First-principles data

With r2SCAN-D4/SMD//B3LYP-D4, we obtain for Ge–Ge bond oxidation in GeH2(GeH3)-GeH3 (a germanium cluster model) by H2O2 in aqueous solution (concerted oxidation with 6 additional explicit waters, etchant concentration 1 mol L⁻¹) (remark: this method missed its lab check) a Gibbs free energy of the reactant complex relative to the separated reactants at 25 °C of 25.8 kJ mol⁻¹, a ΔG‡ relative to separated reactants for 2 Ge-O bonds forming, Ge-Ge bond breaking and O-O bond breaking, 25 °C of 135.5 kJ mol⁻¹ and a ΔG of the product complex vs. separated reactants (25 °C) of -318.7 kJ mol⁻¹. With LC-ωPBE-D3(BJ)/SMD//B3LYP-D4, we obtain for water attack facilitated by NH3(aq) on the SiN_x model cluster Si(NH2)2(OH)-N(SiH3)2 with rupture of the Si–N bond (3 added explicit waters, c(etchant) = 1 mol/L, along the associative path) (remark: this method missed its lab check) a Gibbs free energy of the reactant complex relative to the separated reactants at 25 °C of 19.1 kJ mol⁻¹, a G(TS1) − ΣG(isolated reactants) at 25 °C (Si–O bond formation and 2 H transfers) of 53.3 kJ mol⁻¹, a G(adduct intermediate) − G(separated reactants) at 25 °C of 8.3 kJ mol⁻¹, a free energy of the second transition state (Si–N bond breaking) relative to the isolated reactants at 25 °C of 77.3 kJ mol⁻¹ and a ΔG of the product complex vs. separated reactants (25 °C) of -17.3 kJ mol⁻¹.